DFT results

B₃AlNP₃ in No. 38 | MACE-MPA-0 (machine-learned potential) | elastic Debye temperature θD: 718.6 K